Computed values

We ran PET-MAD-S 1.6 (machine-learned potential) on Cd1 Hg1 Se1 Te1 (P4/nmm, tetragonal) (remark: without LO-TO splitting) and found that its highest-frequency Γ mode without LO–TO splitting is 157 cm⁻¹.